DFT results

r²SCAN gives monoclinic Cu5Zn2Ge [Pm, monoclinic] a magnetic moment per atom of 0.00 μB per atom.